O6PbSrTaTl (P2_1) was studied in r2SCAN, where its net magnetization equals 0.0 μB per atom.
Within HSE06, CsI3Lu (P6_3/mmc) is found to have a net magnetization of 0.0 μB per atom.
Within r²SCAN+rVV10, MnBeAs (Pnma) is found to have a net magnetization of 0.0 μB per atom.
Ba3Fe2O7 (P2_1/m) was studied in r²SCAN+U, where its net magnetization equals 0.0 μB per atom.
CuF6Ni2 (C2/m) was studied in PBE, where its net magnetization equals 0.3 μB per atom.
Br5KSn2 (I4/mcm) was studied in HSEsol, where its net magnetization equals 0.0 μB per atom.
Within r2SCAN, Ba2Ge (Pnma) is found to have a net magnetization of 0.0 μB per atom.
Within PBE, ordered Ba1.5Ca0.5Si (P2_1/m) is found to have a net magnetization of 0.0 μB per atom.
HfTaAs (Pnma) was studied in r2SCAN, where its net magnetization equals 0.0 μB per atom.
Within r2SCAN, O6Ru2Sr (Pmn2_1) is found to have a net magnetization of 0.0 μB per atom.
Within PBE, MgSiY (Pnma) is found to have a net magnetization of 0.0 μB per atom.
Within PBEsol, TcTi2 (I4/mmm) is found to have a net magnetization of 0.0 μB per atom.
Within r2SCAN, silver indium telluride (AgInTe2) (Fd-3m) is found to have a net magnetization of 0.0 μB per atom.
Within r²SCAN+U, bismuth manganite (BiMnO3) (P2_1/c) is found to have a net magnetization of 0.8 μB per atom. As measured, BiMnO3 (phase not stated) has a saturation moment per atom of 0.72 μB (bulk, low temperature, per perovskite unit cell).
Within r2SCAN, Li2Mn2Hg13O3 (Cm) is found to have a net magnetization of 0.0 μB per atom.
Mn4Fe2Si2B (Amm2) was studied in r2SCAN, where its net magnetization equals 1.8 μB per atom.